With r2SCAN+rVV10, we obtain for a ferroelectric Pca2_1 Hf$_{0.5}$Zr$_{0.5}$O$_2$(001) film sandwiched between O-terminated IrO$_2$(100) electrodes under short-circuit conditions (8 cation planes thick, ordered alloy, rutile IrO2 strained to fit the film, abrupt single-domain model, polarization counted from cubic fluorite, with 1/2 O removed and 1/2 F added for each outermost cation at its top interface, polarized toward the top interface, at the interface that the polarization points toward) (remark: not checked against measurements; an electrode reconstructed; the film became distorted at an interface; the film reconstructed here) an area-normalised count of contacts from film zirconium to electrode oxygen of 7.6 per nm², a shortest Zr(film)–O(electrode) distance of 1.98 Å, an average Zr–O contact length (Zr in the film, O in the electrode) of 2.20 Å, an area-normalised count of contacts from film fluorine to electrode iridium of 2.5 per nm², a shortest F(film)–Ir(electrode) distance of 2.03 Å and an average F–Ir contact length (F in the film, Ir in the electrode) of 2.12 Å.